Within PBEsol on r2SCAN geometries, an O vacancy (2.1 Å into the amorphous HfO2 from the electrode's outer plane; nearest its centre are N at 0.1 Å, Hf at 1.9 Å and Ti at 2.0 Å) in a stack of junction of amorphous HfO2 and amorphous SiO2 between TiN(001) slabs with its oxygen content raised by 1.7 atoms per square nanometer (remark: atoms' shifts narrowly missed their lab check; one small model of the interface; includes a wider rearrangement of the stack; atoms move off their sites) is found to have an initial-state O 1s binding-energy shift caused by the defect (mean over 2 atoms 2.9 Å from the defect's centre) of -0.01 eV, an initial-state N 1s binding-energy shift caused by the defect (one atom 3.1 Å from the defect's centre, the lower in value of 2 sorts there) of -0.08 eV, an initial-state N 1s binding-energy shift caused by the defect (one atom 3.1 Å from the defect's centre, the higher in value of 2 sorts there) of 0.07 eV, an initial-state O 1s binding-energy shift caused by the defect (one atom 3.1 Å from the defect's centre) of -0.03 eV, an initial-state O 1s binding-energy shift caused by the defect (one atom 3.2 Å from the defect's centre) of -0.04 eV and an initial-state O 1s binding-energy shift caused by the defect (one atom 3.3 Å from the defect's centre) of 0.02 eV.
Within PBE0-D3(BJ) on r2SCAN+rVV10 geometries, one Ar atom in amorphous SiBCN with 8% H (modelled as Si28B24N54C8H10) (at one cell's lowest site, centred 3.13 Å from the nearest atom of the undisturbed glass, closest contact Ar to H 3.15 Å) (remark: not checked against measurements; the glass is a bond-switching model; bonds of the glass change; counted from a lower form of the glass) is found to have a solution energy (from the free gas, negative if bound) of -0.24 eV.
Within ωB97M-V//ωB97X-D3(BJ), the gas-phase dissociative ionization e⁻ + MeOCH2CH2OMe → CH3OCH2CH2OCH2 + H⁺ + 2 e⁻ (parent molecule: 1,2-dimethoxyethane) is found to have a thermochemical threshold energy at 0 K of 17.51 eV.
gaseous InH2(OMe2) (name: (dimethyl ether)dihydridoindium) was studied in ωB97M-V//ωB97X-D3(BJ) (remark: not checked against measurements), where its adiabatic electron affinity (the anion is in loosely held pieces) equals 1.11 eV.
Within PBE0-D3(BJ)//ωB97X-D3(BJ), the product complex (PC) for the ligand exchange SnCl4(g) + AlH(CH3)2(g) → SnHCl3(g) + Al(CH3)2Cl(g) (spin singlet) (remark: not checked against measurements) is found to have an enthalpy at 298 K relative to the separated reactants of -151.6 kJ/mol.
Within a collision-limit estimate on r2SCAN-D4//PBE0-D3(BJ) with Lindemann falloff, the gas-phase reaction Al(CH3CH(CH2)CH3)2(MeCp) → Al(CH3CH(CH2)CH3)(MeCp) + CH3CH(CH2)CH3 (remark: not checked against measurements) is found to have a log10 of an upper bound on the rate constant in s⁻¹ (300 °C, in 100 Pa of N2) of -4.6.
A freestanding [100]-oriented nanowire, 0.42 nm in diameter, of cobalt disilicide (CoSi2) in Fm-3m, No. 225 (Co2Si4 per period, 6 atoms in total) was studied in r2SCAN (remark: magnetic here, unlike the bulk, perhaps spuriously), where its mean change in bond length on relaxing from the ideal cut equals -3.0 % and its largest distance between nuclei across the wire equals 2.6 Å.
a free pair of neutral sulfur and tellurium atoms (stationary S atom bombarded by Te at the stated lab energy, classical treatment, repulsive wall only, lowest state found) was studied in scalar-relativistic r2SCAN (remark: not checked against measurements; the basis may hold a barely bound electron too tightly), where its nuclear stopping cross section (at 14940 eV) equals 3090 eV Å².
CCN* dissociation into CN* and C* on the Al-terminated γ-TiAl(110) surface was studied in harmonic transition-state theory on optB88-vdW//rev-vdW-DF2 (remark: the same calculation in rev-vdW-DF2 missed its lab check on barriers), where its log10 of the forward rate constant in s⁻¹ (200 °C) equals 2.5, its log10 of the forward rate constant in s⁻¹ (300 °C) equals 4.4, its log10 of the forward rate constant in s⁻¹ (400 °C) equals 5.8 and its log10 of the backward rate constant in s⁻¹ (300 °C, per site at unit coverages) equals 4.6.
AlCl3 adsorbed on chlorinated α-Al2O3(0001), with 5.1 terminal Cl and 5.1 bridging OH per nm² (non-dissociative adsorption, θ = 0.73 nm⁻²) was studied in r2SCAN+rVV10, where its net Bader charge on the adsorbate equals 0.03 e and its vacuum level shift on adsorption equals -0.04 eV.
the gas-phase EI fragmentation pathway VCl3I + e⁻ → VCl2I + Cl⁺ + 2e⁻ was studied in CCSD(T)//ωB97X-D3(BJ) (remark: not checked against measurements; some of this molecule's thresholds have a large triples correction), where its thermochemical threshold energy at 0 K equals 16.18 eV.
Within r2SCAN with semicore states, an O atom (bonded to 2 In and 1 Zn at 1.94 to 2.08 Å) in low-density amorphous structure of InGaZnO4 at 4.75 grams per cubic centimetre (melt-quench model no. 8, without defects) (remark: such values missed their lab check; a learned potential made the glass) is found to have a quadrupole coupling C_Q of ¹⁷O of 4.92 MHz.
wurtzite Al0.75Sc0.25N alloyed with B at 12.5% of the cation sites (fully relaxed Al30Sc12B6N48 supercell, one special quasi-random structure) was studied in LDA, where its static permittivity perpendicular to c (at fixed strain) equals 11.47 and its static permittivity along c (at fixed strain) equals 15.07.
BaIn in Cmcm, No. 63 (r²SCAN meta-GGA geometry, axes labelled b, a, c from longest to shortest) was studied in r2SCAN+SOC + Boltzmann transport with a constant relaxation time (remark: the same calculation in r2SCAN missed its lab check on Hall coefficients for a constant mean free path; the mean Hall coefficient's sign depends on the scattering that is assumed), where its ordinary weak-field Hall coefficient at 295 K (negative if electron-like) (field along a) equals -10.9 ×10⁻¹⁰ m³/C, its ordinary weak-field Hall coefficient at 295 K (negative if electron-like) (field along b) equals 0.655 ×10⁻¹⁰ m³/C, its ordinary weak-field Hall coefficient at 295 K (negative if electron-like) (field along c) equals -20.2 ×10⁻¹⁰ m³/C and its ordinary weak-field Hall coefficient at 295 K (negative if electron-like) (averaged over directions) equals -10.2 ×10⁻¹⁰ m³/C.
Within r2SCAN + T-matrix and Boltzmann transport, the Zn_Si defect in 4H-silicon carbide (4H, Si(h) site, neutral charge state, 2 unpaired electrons, directionally averaged) (remark: this method missed its lab check; leaves out scattering by the defect's spin or reorientation; rough, as its electronic state depends on the k-points) is found to have a lattice thermal conductivity at 300 K (1e17 defects/cm³) of 426 W/(m K), a lattice thermal conductivity at 300 K (1e18 defects/cm³) of 405 W/(m K), a lattice thermal conductivity at 300 K (1e19 defects/cm³) of 321 W/(m K) and a lattice thermal conductivity at 300 K (1e20 defects/cm³) of 173 W/(m K).
a near-interface Si dangling bond backed by three N, Si3N4 on the polar faces of GaN (1.0 Å into the amorphous Si3N4 from interface 2, the N face, (000-1), of GaN against Si3N4, total charge 0, reaction: Si• + H2 → Si-H + H) was studied in HISS (remark: one path at one site in one model; the products have a lower arrangement; not checked against measurements), where its energy of the final state relative to the neutral dangling bond alone and H2 in the gas equals 0.52 eV.